DFT results

Within DD-PBE0 on r²SCAN geometries, an extra Sb atom in organosilicate low-k glass (SiCOH) with one methyl group bonded to each Si (defect charge -1, EF at mid-gap, mean over cells (lowest-energy site in each)) (remark: not checked against measurements; the glass is a bond-switching model) is found to have an E_sol (ref. free Sb atom) of 1.87 eV.
Within r²SCAN+rVV10 on r²SCAN geometries, an extra ruthenium atom in CH2-bridged organosilicate glass (SiCOH) with a CH2 bridge fraction of 0.25 (in the 0 charge state, mean over the most stable site of each cell) (remark: not checked against measurements; the glass is a bond-switching model) is found to have a solution energy referenced to bulk Ru of 4.36 eV and an E_sol (ref. free Ru atom) of -2.31 eV.
One N2 molecule in fluorine-doped silicate glass (SiOF) with 7 at% F (Si36F8O68 supercell) (at the minimum-energy site of one simulation cell, centre 3.06 Å from the closest atom of the guest-free glass, closest contact N···F = 3.04 Å) was studied in PBE0-D3(BJ) on r²SCAN+rVV10 geometries (remark: not checked against measurements; the glass is a bond-switching model), where its E_sol (vs. free gas, < 0 if bound) equals -0.26 eV.
Interstitial F in W (space group Pm-3n) (most stable site, F next to 5 W, F taken from HF with release of H2) was studied in r²SCAN (remark: not checked against measurements), where its solution energy without ZPE correction equals 4.84 eV and its solution energy E_sol including zero-point energy equals 4.80 eV.
One He atom in vitreous Si3N4 (at the minimum-energy site of one simulation cell, centre 2.38 Å from the closest atom of the guest-free glass, closest contact He···N = 2.43 Å) was studied in rev-vdW-DF2 on r²SCAN+rVV10 geometries (remark: not checked against measurements; a learned potential made the glass), where its E_sol (vs. free gas, < 0 if bound) equals 0.32 eV.
an extra Sc atom in amorphous Si3N4 (charge 0, mean over cells' lowest sites) was studied in r²SCAN (remark: not checked against measurements; a learned potential made the glass; the guest binds to a flaw of the glass in some cells; charge or spin leaves the guest in some cells; the glass settled further in some cells), where its solution energy referenced to bulk Sc equals -1.42 eV and its E_sol (ref. free Sc atom) equals -5.43 eV.
One CO molecule in hydrogenated a-SiCN containing 21 atom % H (Si46N32C26H28 supercell) (at the minimum-energy site of one simulation cell, centre 2.15 Å from the closest atom of the guest-free glass, closest contact O···H = 2.08 Å) was studied in rev-vdW-DF2 on r²SCAN+rVV10 geometries (remark: not checked against measurements; the glass is a bond-switching model; for the intact gas, which may also react with the glass), where its E_sol (vs. free gas, < 0 if bound) equals 0.18 eV.
Within PBEsol on r²SCAN geometries, Ta on the Hf site in hafnium(III) nitride (HfN) (space group Fm-3m, no. 225) (remark: not checked against measurements) is found to have an E_sol(Ta), μ_Ta = E_bulk(Ta), μ_Hf = E_bulk(Hf) of 1.60 eV.